Computed values

| formula | space group | case | functional | remark | result | lab value |
|---|---|---|---|---|---|---|
| Ge$_{5}$C | P3m1 | He$_{i}^{0}$ defect, 24-site supercell, μ_Ge at the Ge-rich limit | DFT (r2SCAN) | - | energy of formation 0.90 eV | - |
| InAl$_{3}$PAs$_{3}$ | Cm | Sn$_{In}$ defect, sublattice concentration 1/4 | DFT (PBEsol) | doubtful | ΔE$_{sub}$ 0.93 eV | - |
| t-hafnium(IV) oxide(100) surface | - | 5.4 Å thick | DFT (PBE) | - | electron affinity (EA) 2.21 eV | HfO2 (phase not stated): electron affinity 2.5 eV |
| ordered InP$_{0.75}$As$_{0.25}$ | Pm | N$_{P}$ defect (site 3 of 3), sublattice concentration 1/12 | DFT (PBE) | - | a-axis lattice constant 6.901 Å; b 4.197 Å; cell length c 7.278 Å; average bond length at the dopant site (4 nearest neighbors) 2.258 Å; relative change in volume per atom -2.901 % | - |
| Li3AuH4O4 | Cm | sheet, 2 layers | DFT (LDA) | - | calculated E$_{g}$ (direct) 1.310 eV | - |
| CuH | P63mc | - | vdW-DF2 | - | calculated largest eigenvalue gap in the neighborhood of the Fermi level 0.866 eV; calculated HOMO-LUMO energy gap ΔE$_{HL}$ 0.866 eV | - |
| ordered Hf$_{0.75}$Zr$_{0.25}$N | Imm2 | - | PET-OMat-S (machine-learned potential) | - | bulk modulus B$_{0}$ 238 GPa | - |
| WGeSi | C2/m | As substituting for Ge, 1 in 12 | DFT (r2SCAN) | - | ΔE$_{sub}$ 0.39 eV | - |
| LaYTa$_{2}$O$_{8}$ | C2 | - | LAK | doubtful: it includes the strain energy of another functional's geometry | E$_{form}$ -3.63 eV/atom | - |
| pyrite ferrous disulfide | - | Va$_{Fe}^{0}$ defect, 24-atom simulation cell | DFT (PBE) | - | total spin magnetic moment of the cell 2 μ_B; maximum site-projected spin moment 0.299 μ_B | - |
| ordered Hf$_{0.75}$Ti$_{0.25}$C | Cmmm | - | PW91 | doubtful: it includes the strain energy of another functional's geometry | E$_{form}$ -0.97 eV/atom | - |
| hexagonal niobium disilicide(0001) surface | - | 4.4 Å thick | DFT (PBEsol) | - | electronic DOS in a window of about ±0.2 eV centered on the Fermi energy 0.552 states/eV per atom | - |
| Bi$_{4}$Sb$_{2}$STe$_{8}$ | C2/m | freestanding sheet, 2-layer | r2SCAN+rVV10 | - | cleaving energy 0.29 J/m² | - |
| Si4Ge3C | P-42m | under -3% of biaxial strain in the (001) plane | DFT (PBEsol) | - | a-axis lattice constant 5.085 Å; cell length c 5.355 Å | - |
| ordered Ta$_{0.5}$Nb$_{0.5}$B(010) surface | Amm2 | 9.8 Å thick | DFT (LDA) | - | work function 4.34 eV | - |
| Hf$_{4}$TiS$_{2}$Se$_{8}$ | P3m1 | - | PBE+D3(BJ) | - | electronic DOS in a window of about ±0.4 eV centered on the Fermi energy 0.160 states/eV per atom | - |